Simulation summary

hexagonal Mg2Sc (space group P6_3/mmc, no. 194)
functional: PET-OMAD-S (machine-learned potential)
enthalpy of formation: 0.03 eV atom⁻¹

LaNiBN (space group P4/nmm), (100) surface, 7.5 Å film
functional: PET-OMat-S (machine-learned potential)
specific surface energy: 1.35 J m-2

(101) L10 PdPt surface (space group P4/mmm, no. 123), 9.0 Å thick film
functional: r2SCAN+D3(BJ)-ATM
specific surface energy: 1.87 J m-2

(11-20) rhombohedral LaNi2Si surface (space group R-3m, no. 166), 4.0 Å thick film
functional: DFT (PBEsol)
specific surface energy: 1.64 J m-2

(001) A15 tungsten surface, 8.2 Å thick film
functional: DFT (PBE)
electronic density of states near the Fermi level (within about 0.2 eV): 0.810 states/eV per atom

monoclinic AsGaInP (space group Pm, no. 6)
functional: DFT (PBEsol)
shear modulus (VRH average): 36.17 GPa
Hill-averaged Young's modulus: 92.15 GPa
enthalpy of mixing ΔH_mix from the Pmn21 end members In2PAs and Ga2PAs: 14.24 meV per atom
Hill-averaged Poisson ratio: 0.274
Vickers hardness (empirical model): 5.462 GPa
longitudinal sound speed in the polycrystalline material: 4.797 km s⁻¹

(010) marcasite iron disulfide surface (space group Pnnm, no. 58), 13.5 Å thick film
functional: DFT (LDA)
remark: doubtful
E_vac − E_VBM: 5.29 eV

ScTaPd6 (space group P4/mmm), Cd substituting for Sc, 1 in 4
functional: PET-OMAD-S (machine-learned potential)
substitution energy E_sub: 1.62 eV

ZrTiP2Cl2, Ga substituting for Ti in a sheet, 1 in 6
functional: DFT (LDA)
remark: doubtful: it includes the strain energy of another functional's geometry
substitution energy E_sub: 2.47 eV

(11-20) trigonal AlBN2 surface (space group P3m1, no. 156), 7.1 Å thick film
functional: DFT (PBE)
CBM depth below vacuum: 2.86 eV

rhombohedral SSeW (space group R3m, no. 160)
functional: PET-OMat-S+D3(BJ) (machine-learned potential)
cell volume per atom: 18.7 Å3/atom

tetragonal CoLuMnSi2 (space group I-4m2, no. 119)
functional: DFT (PBE)
electronic density of states near the Fermi level (within about 0.4 eV): 0.762 states/eV per atom
electron spin polarization in an energy window around E_F: -39.65 %
largest local magnetic moment (spin contribution): 1.731 μB